Computed values

AgZnGaTe3 (space group I-42d)
functional: r²SCAN
density: 5.78 g/cm³
energy above competing phases: 10 meV/atom
cohesive energy: 2.74 eV/atom

Pa3Ni4Si4 (space group Immm)
functional: r²SCAN
density: 9.63 g/cm³
energy above competing phases: -12 meV/atom
cohesive energy: 5.86 eV/atom
states at Fermi level: 0.75 per eV per atom

layered perovskite Sr2TiO4
functional: r2SCAN+rVV10
density: 5.06 g/cm³
energy above competing phases: -10 meV/atom
cohesive energy: 6.30 eV/atom
observed: density = 4.7 g/cm³

GeSbTe3 (space group R-3)
functional: r2SCAN+rVV10
density: 5.86 g/cm³
energy above competing phases: -15 meV/atom
cohesive energy: 2.98 eV/atom

SnS2 (space group Fdd2)
functional: r²SCAN
density: 3.15 g/cm³
energy above competing phases: 80 meV/atom
cohesive energy: 3.47 eV/atom
observed: SnS2 (P-3m1): cohesive energy = 3.49 eV per atom (heats of formation); SnS2 (α): density = 4.5 g/cm³

TlNiAsO4 (space group R-3)
functional: r²SCAN
density: 6.18 g/cm³
energy above competing phases: -14 meV/atom
cohesive energy: 4.28 eV/atom

RbHg3Br7 (space group C2/m)
functional: r2SCAN+rVV10
density: 5.93 g/cm³
energy above competing phases: 24 meV/atom
cohesive energy: 2.02 eV/atom

Be2Ge2AsP3 (space group C2)
functional: r2SCAN+rVV10
density: 3.83 g/cm³
energy above competing phases: 3 meV/atom
cohesive energy: 4.02 eV/atom

ScInTe3 (space group R3m)
functional: r2SCAN+rVV10
density: 5.83 g/cm³
energy above competing phases: 71 meV/atom
cohesive energy: 3.73 eV/atom

HfIrSi (space group Pnma)
functional: r²SCAN
density: 14.07 g/cm³
energy above competing phases: -116 meV/atom
cohesive energy: 7.21 eV/atom
states at Fermi level: 0.58 per eV per atom

tetradymite-type Bi2Te2Se (space group R-3m)
functional: r2SCAN+rVV10
density: 7.52 g/cm³
energy above competing phases: -12 meV/atom
cohesive energy: 2.88 eV/atom
observed: density = 7.5 g/cm³ (kawazulite)

Pd2Te3 (space group R-3m)
functional: rev-vdW-DF2
density: 8.29 g/cm³
energy above competing phases: 15 meV/atom
states at Fermi level: 0.39 per eV per atom

Ca2La2MgTi3O12 (space group P-1)
functional: r2SCAN+rVV10
density: 5.12 g/cm³
energy above competing phases: 17 meV/atom
cohesive energy: 6.74 eV/atom

SnGeSi2 (space group I-42d)
functional: r²SCAN
density: 4.26 g/cm³
energy above competing phases: 100 meV/atom
cohesive energy: 4.01 eV/atom

LaInO (space group P4/nmm)
functional: r2SCAN+rVV10
density: 6.35 g/cm³
energy above competing phases: 46 meV/atom
cohesive energy: 5.54 eV/atom
states at Fermi level: 0.48 per eV per atom

Cu3GeH (space group Pm-3m)
functional: r2SCAN+rVV10
density: 8.35 g/cm³
energy above competing phases: 172 meV/atom
cohesive energy: 3.59 eV/atom
states at Fermi level: 0.22 per eV per atom

HoSe2 (space group P4/nmm)
functional: r2SCAN+rVV10
density: 8.05 g/cm³
energy above competing phases: 29 meV/atom
states at Fermi level: 0.13 per eV per atom

MnPt (space group P4/mmm)
functional: r²SCAN
density: 14.11 g/cm³
energy above competing phases: -173 meV/atom
cohesive energy: 5.21 eV/atom
states at Fermi level: 0.09 per eV per atom

chalcopyrite TlCuS2 (space group I-42d)
functional: r2SCAN+rVV10
density: 6.28 g/cm³
energy above competing phases: 3 meV/atom
cohesive energy: 3.47 eV/atom
states at Fermi level: 0.02 per eV per atom
observed: density = 6.32 g/cm³ (chalcopyrite)

CuRuO4 (space group P2/c)
functional: r²SCAN
density: 6.31 g/cm³
energy above competing phases: 14 meV/atom
cohesive energy: 4.46 eV/atom
states at Fermi level: 0.27 per eV per atom

Sb3TeS2 (space group P-3m1)
functional: r2SCAN+rVV10
density: 5.56 g/cm³
energy above competing phases: 48 meV/atom
cohesive energy: 3.01 eV/atom
states at Fermi level: 0.03 per eV per atom

Sc6GeSe5 (space group C2/m)
functional: r²SCAN
density: 4.96 g/cm³
energy above competing phases: 0 meV/atom
cohesive energy: 5.11 eV/atom
states at Fermi level: 0.51 per eV per atom

Pd2SbTe (space group P-6m2)
functional: r²SCAN
density: 9.02 g/cm³
energy above competing phases: 6 meV/atom
cohesive energy: 3.64 eV/atom
states at Fermi level: 0.49 per eV per atom

BiMg2VO6 (space group Cmcm)
functional: r2SCAN+rVV10
density: 5.13 g/cm³
energy above competing phases: 8 meV/atom
cohesive energy: 5.34 eV/atom
observed: density = 5.093 g/cm³ (single crystal, calculated from X-ray cell, single-crystal X-ray diffraction)

FeCo5Al4 (space group P4/mmm)
functional: r²SCAN
density: 6.69 g/cm³
energy above competing phases: 16 meV/atom
cohesive energy: 4.73 eV/atom
states at Fermi level: 0.22 per eV per atom

InTaSe2 (space group P-6m2)
functional: r2SCAN+rVV10
density: 8.07 g/cm³
energy above competing phases: -17 meV/atom
cohesive energy: 4.84 eV/atom
states at Fermi level: 0.36 per eV per atom

Cu4O3 (space group I41/amd)
functional: r2SCAN+U
density: 6.02 g/cm³
energy above competing phases: 4 meV/atom
observed: density = 6.04 g/cm³ (paramelaconite, tetragonal)

Sb3O4F (space group Pc), no spin
functional: r²SCAN
density: 5.54 g/cm³
cohesive energy: 4.06 eV/atom

Ca2PCl (space group R-3m)
functional: r²SCAN
density: 2.40 g/cm³
cohesive energy: 4.15 eV/atom

La3Ga5ZrO14 (space group P321)
functional: r²SCAN
density: 5.82 g/cm³
energy above competing phases: 4 meV/atom
cohesive energy: 5.98 eV/atom

CaTi2SnO6 (space group Amm2)
functional: r²SCAN
density: 4.54 g/cm³
energy above competing phases: 39 meV/atom
cohesive energy: 6.14 eV/atom

Sc2GaC (space group P63/mmc)
functional: r²SCAN
density: 4.13 g/cm³
energy above competing phases: 70 meV/atom
cohesive energy: 5.25 eV/atom
states at Fermi level: 0.56 per eV per atom